crystal  space group  system  functional  remark  formation energy [eV atom⁻¹]
SnCdPb2Se4  P2/m, no. 10  -  SOGGA  -  -0.47
SrAuAs  P63/mmc  -  RPA@r2SCAN  -  -0.99
MoVB3  C2/m, no. 12  2/2 superlattice  DFT-r2SCAN  -  -0.63
Cd2Zn2S2SeTe  C2, no. 5  1/1 superlattice  SevenNet-0 (machine-learned potential)  -  -0.62
LuScSe4  P4mm  1 + 1 superlattice  PET-OMat-S (machine-learned potential)  -  -1.36
IrSnS  P21/c  -  r2SCAN+SOC  -  -0.51
SnHgSe  Cmme, no. 67  -  r2SCAN-L  doubtful: it includes the strain energy of another functional's geometry  -0.26
MnNiSeS  P-4m2  4 + 4 superlattice  rev-vdW-DF2  -  -0.46
SnNiCaGe2  I4mm, no. 107  -  TM  doubtful: it includes the strain energy of another functional's geometry  -0.44
Ni5Cu5Ti2  Pmma, no. 51  2/2 superlattice  r2SCAN+rVV10  -  -0.16
Fe2NiAl  F-43m  -  TPSS  -  -0.29
CoNiAlSi2  P2/c  2 + 2 superlattice  DFT-PBEsol  -  -0.59